fluorinated monoclinic HfO2(-111), with 18.3 F per nm², O atom (bonded to O) of intact adsorbed O3, coverage 0.76 per nm² / PBEsol ΔSCF on r²SCAN+rVV10 geometries (remark: not checked against measurements; the surface is metastable, as it has a lower form; less sure, as electrons probably drifted into a level that the hole pulls down) / O 1s core-level shift with respect to O bound to another O in gaseous O3 -1.53 eV
2H-WS2 in P63/mmc, vacancy of S, net spin 0 μB at charge 0 and 1 μB at charge -1 / HISS + one-dimensional multiphonon theory with HSE06 coupling (remark: from an extrapolated curve; other routes probably dominate; such values missed their lab check badly, and real capture can be far faster) / direct non-radiative multiphonon capture cross-section for electrons at 300 K, defect initially in charge state 0 5.6e-22 cm²
4H-SiC in P63mc, C on Si's site next to Mg on Si's site, on the hexagonal site of Si and the quasi-cubic site of Si, net spin 3 μB at charge +1 and 2 μB at charge 0 / DD-r²SCAN (remark: the spin is unsure; the carrier changes its orbital on the way; such barriers missed their lab check, and real ones can be far lower) / hole capture barrier E_b (classical, CCD, initial charge state q = 0) 0.02 eV / hole capture barrier from Marcus theory (initial charge state 0) 0.01 eV
Si(111)-OH with 100 % atop coverage of the top Si atoms, one impact of a neutral 25 eV Ar atom, incident along the normal, aimed at a point 0.1 Å from the highest Si atom, on a line that passes 0.70 Å from H 2.1 Å above the top and 0.18 Å from O 1.7 Å above the top, slab at 0 K / RPBE on r²SCAN geometries (remark: not checked against measurements; a longer run might end differently; one trajectory, not a mean) / E(relaxed slab) + E(departed species at rest) − E(initial slab) − E(free projectile) 4.91 eV
H2O2-mediated oxidation of the silicon model compound SiH(SiH3)2–H at the Si–H bond in aqueous solution, 2 further explicit waters, etchant at 1 mol/L, an alternative to the lowest path found, one-step oxidation / PBE0-D3(BJ)/SMD//B3LYP-D4 (remark: this method missed its lab check; a closed shell was kept, though an open one is lower) / maximum Gibbs energy rise from the reactants or any minimum to a later transition state at 25 °C 142.6 kJ/mol
amorphous In-Ga-Zn oxide (In:Ga:Zn = 1:1:2), O atom (bonded to 2 In and 2 Zn; 2.65 Å from the defect) at interstitial H (charge +1; as a hydroxyl; nearest metals Ga at 2.5 Å, Zn at 2.6 Å, Ga at 2.7 Å, In at 2.7 Å and In at 2.8 Å) / r²SCAN (remark: not checked against measurements; a learned potential made the glass; includes a lasting rearrangement of the glass; without the cell's charged background, about 0.2 eV higher per unit of positive charge; with the core hole its sign may differ) / initial-state contribution to the O 1s binding energy shift from the average over O atoms in the defect-free film 0.22 eV / initial-state O 1s core-level binding energy shift relative to the same atom in the defect-free structure 0.26 eV
amorphous indium gallium zinc oxide with an atomic ratio of In:Ga:Zn = 1:2:1, defect-free / r²SCAN ΔSCF (remark: such values missed their lab check; a learned potential made the glass) / change in the mean binding-energy difference O 1s minus Ga 2p relative to crystalline β-Ga2O3, mean over 8 quenched samples -0.23 eV / minimum over 8 quenched samples of the shift in mean BE(O 1s) − BE(Ga 2p) from crystalline β-Ga2O3 -0.28 eV / Δ(mean ΔBE O 1s − Ga 2p) vs crystalline β-Ga2O3, highest among 8 quenched samples -0.15 eV / 1σ dispersion over 8 quenched configurations of the change in the site-averaged BE difference, O 1s minus Ga 2p 0.04 eV / sample-averaged shift (8 quenched samples) in the mean O 1s minus In 3d binding-energy difference, referenced to crystalline In2O3 0.21 eV / Δ⟨BE(O 1s) − BE(In 3d)⟩ vs crystalline In2O3, min over 8 quenched samples 0.08 eV
transition state 2 in the aqueous-phase scission of the Ge-Ge bond of Ge(OH)F2-GeH3, a cluster model of Ge, by the OH⁻ anion, 3 further explicit waters, etchant at 1 mol/L, associative path; at this point: Ge-Ge breaks / B3LYP-D4/C-PCM / length of the Ge–Ge bond to the leaving group 3.556 Å / imaginary frequency (absolute value) 75 cm⁻¹
gaseous Ir(C5Me5)(CO)2, name: dicarbonyl(pentamethylcyclopentadienyl)iridium / G0W0@ωB97X-D3(BJ)//ωB97X-D3(BJ) (remark: not checked against measurements) / IE of occupied level 19, numbered from the top with degenerate levels merged 15.5 eV / IE of occupied level 20, numbered from the top with degenerate levels merged 15.8 eV / IE of occupied level 21, numbered from the top with degenerate levels merged 16.2 eV / IE of occupied level 22, numbered from the top with degenerate levels merged 17.3 eV / IE of occupied level 23, numbered from the top with degenerate levels merged 18.1 eV / IE of occupied level 24, numbered from the top with degenerate levels merged 18.5 eV
the aqueous cleavage of the Si-Si bond of Si(OH)3-SiH(SiH3)2 (a cluster model of silicon) by OH⁻, 3 further explicit waters, etchant at 1 mol/L, associative path / r²SCAN-D4/SMD//B3LYP-D4 (remark: this method missed its lab check; in ωB97M-V/SMD it lies below a neighboring minimum, so is no barrier from that side) / ΔG(TS2, Si–Si cleavage) vs. separated reactants at 25 °C 7.7 kJ/mol
CH3 adsorbed on Co/Si-terminated CoSi(100) precovered with 6.8 CH3 per nm², 1.17 nm² cell / r²SCAN+rVV10//rev-vdW-DF2 (remark: the same calculation in rev-vdW-DF2 missed its lab check on clean surfaces; the layer rearranges into a higher form than its reference, and a lower one may exist; the slab's lower magnetic state isn't used) / E_ads (negative if bound) -1.33 eV / ΔE_ads relative to the clean surface (positive = weaker adsorption) 0.94 eV
normal-density amorphous SiO2 generated by bond switching, one Cl2 molecule / r²SCAN+rVV10 (remark: not checked against measurements; the glass is a bond-switching model) / median of E_TS − E_gas for permeation over 5 cells (TS: highest point of the easiest path through the glass, gas: free-gas reference state) 1.53 eV / activation energy for permeation with ZPE correction (peak of the most favourable route through the glass, measured from the free gas, median across 5 cells) 1.57 eV / median diffusion barrier over 5 cells (highest point on the lowest-barrier path through the glass, relative to the lowest-energy site) 1.85 eV / E_diff incl. ZPE (top of easiest path through the glass vs. lowest site, median of 5 cells) 1.88 eV